{"compound": "CaAsP", "space_group": "#33", "method": "hybrid DFT (HSE06)", "volumetric mass density [g cm⁻³]": 2.795, "mean distance to the closest neighbouring atom [angstrom]": 2.485, "cell length a [angstrom]": 10.50, "b lattice parameter [angstrom]": 5.273, "unit-cell parameter c [angstrom]": 6.265, "mean distance d_avg of the 4 nearest atoms from the Ca site [angstrom]": 2.906}
{"compound": "Ta2Si5C4Ge3", "space_group": "#160", "system": "at p = 1 GPa", "method": "GFN1-xTB (tight binding)", "DOS within ~0.4 eV of EF [states/eV per atom]": 0.524}